Calculated properties

Ag2TlInI4 (space group I422) / LDA (remark: doubtful: it includes the strain energy of another functional's geometry) / energy of mixing from AgTlI2 and AgInI2 in the I4/mcm structure 0.221 meV/atom